Task: estimate the r2SCAN+rVV10 result for CaC$_{18}$ (No. 189).
Answer: λ at the reflectance dip 460 nm and R at the reflectance dip 14 %

Q: What does r2SCAN give for Sc4IrZn2Ga (R-3m)?
A: The λ at the reflectance dip is 460 nm and the R at the reflectance dip is 41 %.

Task: estimate the r2SCAN result for Zn$_{4}$AgRh (No. 12).
Answer: λ at the reflectance dip 460 nm and R at the reflectance dip 50 %

Q: What does r2SCAN give for Y3Al4Si2 (P-62m)?
A: The λ at the reflectance dip is 410 nm and the R at the reflectance dip is 56 %.

Task: estimate the r2SCAN result for Pt$_{15}$ZrMg$_{4}$ (No. 123).
Answer: λ at the reflectance dip 670 nm and R at the reflectance dip 56 %

Task: estimate the r2SCAN result for AlGaPdNi (No. 99).
Answer: λ at the reflectance dip 560 nm and R at the reflectance dip 35 %

Task: estimate the r2SCAN result for Ga$_{2}$LaGe (No. 123).
Answer: λ at the reflectance dip 690 nm and R at the reflectance dip 70 %

Task: estimate the r2SCAN result for InMgSr$_{3}$ (No. 63).
Answer: λ at the reflectance dip 580 nm and R at the reflectance dip 50 %

Q: What does r2SCAN give for AlGa$_{4}$Zn$_{7}$ (No. 164)?
A: The λ at the reflectance dip is 520 nm and the R at the reflectance dip is 82 %.

Q: What does r2SCAN give for DyIr2B2 (Fddd)?
A: The λ at the reflectance dip is 690 nm and the R at the reflectance dip is 33 %.

Q: What does r2SCAN give for Ni$_{2}$YAsN (No. 63)?
A: The λ at the reflectance dip is 460 nm and the R at the reflectance dip is 36 %.

Task: estimate the r2SCAN result for InPd$_{2}$Sc$_{3}$ (No. 123).
Answer: λ at the reflectance dip 440 nm and R at the reflectance dip 31 %

Task: estimate the r2SCAN result for Ga$_{4}$Au$_{3}$MgY$_{2}$ (No. 115).
Answer: λ at the reflectance dip 410 nm and R at the reflectance dip 47 %

Task: estimate the r2SCAN result for Cu$_{2}$MgSc (No. 225).
Answer: λ at the reflectance dip 520 nm and R at the reflectance dip 37 %

Q: What does r2SCAN give for AlZn$_{2}$Ba$_{2}$ (No. 12)?
A: The λ at the reflectance dip is 490 nm and the R at the reflectance dip is 45 %.

Task: estimate the r2SCAN result for ZnIrRhTi (No. 216).
Answer: λ at the reflectance dip 550 nm and R at the reflectance dip 44 %